Computed values

DFT-r2SCAN predicts that barium hexafluorostannate in R-3 (-0.75% biaxial strain in the (0001) plane) has an a-axis length of 7.330 Å, a unit cell dimension c of 7.397 Å, a mass density of 5.355 g/cc, a mean nearest-neighbour (NN) spacing of 2.080 Å, a smallest first-neighbour distance of barium of 2.766 Å and a maximum distance from Ba to its first-shell neighbors of 2.913 Å. In the lab, unstrained BaSnF6 (KOsF6 type, R-3) shows a = 7.428, c = 7.418 Å.